Calculated properties

Compound, Symmetry, System, Theory, Result
triclinic C28H15N5, #2, at a pressure of 1 GPa, LDA, theoretical band gap 0.00 eV
orthorhombic AgCuHgSnSe4, #40, -, SevenNet-0 (machine-learned potential), shear modulus (Hill average) 6.27 GPa; Young's modulus (Hill average) 17.85 GPa; highest zone-centre vibration of the computed cell 211.0 cm⁻¹; energy relative to the I-4 order 27.83 meV/atom; Poisson's ratio (Hill average) 0.423; longitudinal speed of sound in a polycrystal 2.766 km/s
triclinic Mg2Hg4Se5S, #1, -, vdW-DF, hole mass (harmonic mean over directions) 0.119 m_e
cubic Sr3CaSe4, #221, -, BLYP, volume 31.5 Å³ per atom